HSE predicts that the (111) surface of YbIn3 (Pm-3m) (5.3 Å film) (remark: doubtful: it includes the strain energy of another functional's geometry) has a surface energy per unit area of 0.6 J m-2.

rVV10 gives a sheet of PdTeO3 (P21/m) (1 layer) a directional harmonic mean hole mass ⟨1/mh*⟩⁻¹ of 1.944 m₀.

HSE12s gives tetragonal Cu₃AsS₄ an average DOS within approximately ±0.4 eV of the Fermi level of 0.001 states/eV per atom.

HSE gives substitutional Al on the Pt site in rhombohedral Sr₃CoPtO₆ (R3̄c) (1 in 4) (remark: doubtful: it includes the strain energy of another functional's geometry) a ΔE_sub of -4.9 eV.

PET-OMAD-S (machine-learned potential) predicts that rhombohedral ordered InAs₀.₂Sb₀.₈ (R3̄m) has a G_Hill of 17.00 GPa, a Hill-averaged Young's modulus of 46.19 GPa, an elastic stiffness c11 of 79.29 GPa, an elastic stiffness c12 of 33.59 GPa, an elastic stiffness c13 of 48.80 GPa and an elastic stiffness c33 of 67.98 GPa.

r²SCAN predicts that the (001) surface of HfTi2Sb (Cmcm) (5.9 Å film) has a surface energy per unit area of 1.9 J m-2.

HSE gives a (101)-oriented surface of tetragonal AgBiF₄ (P4/mmm) (6.5 Å film) a CBM depth below vacuum of 3.2 eV.

vdW-DF-C09 gives a neutral Se-on-Cr antisite (next to 3 S and 3 Se) in trigonal ordered CrS₁.₅Se₀.₅ (P3m1) (24-atom cell) (remark: doubtful: the moment doesn't fit the electron count, so bands are partly filled on this k-mesh) a total spin moment ms of the cell of 0.897 μ_B and a largest local magnetic moment (spin contribution) of 1.530 μ_B.

r²SCAN predicts that Cu2ZnPbS4 (Pmn21) has a calculated density of 5.307 g cm⁻³, an avg. NN distance rNN of 2.335 Å, a length of lattice vector a of 7.740 Å, a length of lattice vector b of 6.691 Å, a cell length c of 6.380 Å and an average bond length from Pb to its 4 closest atoms of 2.601 Å.

GGA-PBEsol gives a (100)-oriented surface of orthorhombic ZrIrCu (Cmcm) (8.4 Å film) an average DOS within approximately ±0.2 eV of the Fermi level of 0.656 states/eV per atom.

HSE gives a (110)-oriented surface of monoclinic Ca₂In₂Bi₃ (C2/m) (8.7 Å film) a workfunction of 3.9 eV.

HISS predicts that substitutional Co on the Pd site in a sheet of FePd₂O₆ (1 in 8) has a total spin moment ms of the cell of 9 μ_B and a largest local magnetic moment (spin contribution) of 3.069 μ_B.